Simulation summary

Crystal & Symmetry & Functional & Result \\
\hline
Sr$_{2}$MgPt$_{4}$Ge$_{3}$ & P$\bar{4}$m2 & r2SCAN & free-carrier plasma energy without interband screening 4.39 eV; minimum unscreened plasma energy over polarizations 3.66 eV; lowest plasmon energy ħω_pl 14.11 eV; quasi-static Q$_{LSPR}$ (−ε$_{1}$/ε$_{2}$) at 633 nm 0.64; fraction of incident sunlight absorbed by an opaque specimen 39 %; fraction of daylight transmitted by a 10-nm-thick film 43 % \\
LaPtAlN & P4/nmm & r2SCAN & density of states at the Fermi level with spin-orbit coupling 0.32 per eV per atom; cohesion energy calculated with SO coupling 5.69 eV atom⁻¹ \\
tetragonal terbium phosphate & - & r2SCAN & shear elastic modulus 64.7 GPa; elastic modulus 170 GPa; Poisson's ratio 0.32; crystal density 5.82 g/cc; bulk modulus B 150 GPa; universal anisotropy 3.6 \\
Am$_{4}$O$_{3}$Br$_{4}$ & Pmm2 & r2SCAN+rVV10 & magnetization M 2.36 μ_B/atom \\